Simulation summary

γ-InSe (R3m) with 6.25 % of the Se atoms substituted by As, i.e. 1.1×10²¹ As per cm³, bulk layered crystal, periodic array of neutral dopants, site beside 3 In (in its layer's lower half, along z), at the undoped r2SCAN+rVV10 lattice, site symmetry 3m, no spin-orbit coupling | LAK on r2SCAN+rVV10 geometries (remark: not checked against measurements; another form is close in energy, and other methods may prefer it) | spectral weight of the band crossing EF after unfolding: 58 % | arsenic admixture in the band at the Fermi energy: 21 % | site-projected band weight at the Fermi surface (replaced atom, before doping): 4.4 %